Computed values

| Formula | Symmetry | Method | ΔEf [eV per atom] |
|---|---|---|---|
| monoclinic Ba1 Br6 Cs2 In2 | C2/m, #12 | r2SCAN+rVV10 | -1.6 |
| C12H15F3N4O2Sn | P-1 | r2SCAN+rVV10 | -0.4 |
| rhombohedral Sb16 Te3 | R-3m, #166 | r2SCAN+rVV10 | 0.0 |
| Zr2IrZn | P21/m | DFT (r2SCAN) | -0.7 |
| orthorhombic Cr1 Pt1 V6 | Amm2, #38 | DFT (r2SCAN) | -0.2 |
| monoclinic Bi1 Hg1 Sb1 | P2_1/m, #11 | r2SCAN+rVV10 | 0.1 |
| Rb3GeCl7 | P4/mbm | r2SCAN+rVV10 | -1.8 |
| triclinic Al3 Fe1 Na4 O8 | P1, #1 | r2SCAN+U | -2.6 |